AlO6W2 (space group P-1) was studied in r²SCAN, where its average surface energy of the equilibrium crystal shape equals 1.37 J m-2, its percentage area of the main crystallographic form in the equilibrium habit equals 35 %, its Wulff shape flatness equals 1.41, its elongation ratio of the Wulff shape equals 1.22, its sphericity of the equilibrium crystal shape equals 0.88 and its energy of formation of a 5 nm nanocrystal equals -2.336 eV/atom.